Task: estimate the PBEsol on HSE06 geometries result for a pair made of an As-on-Ga antisite and a substitutional O impurity at the As site in zinc-blende GaAs (charge 0, spin 1/2, about C3v symmetry, nucleus: As with 4 Ga at 2.45 to 2.48 Å, 8.31 Å from the atom with the most spin, mean of 6 alike) (remark: this charge is never the stable one; the cell is far too small for this state; the sign means little, as η is near 1).
Answer: C_Q(⁷⁵As) 9.75 MHz